baddeleyite-type HfO₂, defect pair of Sc on the Hf site and Si on the Hf site (Sc_Hf–Si_Hf), charge 0, spin 1/2, about C1 symmetry, nucleus: Hf with 7 O at 2.03 to 2.25 Å, 2.21 Å from the atom with the most spin | HSE06 (remark: a lower, rearranged state exists; the isotropic part lacks core polarization) | hafnium-177 hyperfine interaction tensor eigenvalue closest to zero: -20.8 MHz | intermediate-magnitude principal value of the ¹⁷⁷Hf hyperfine tensor: -22.1 MHz | ¹⁷⁷Hf A-tensor eigenvalue of largest magnitude: -23.5 MHz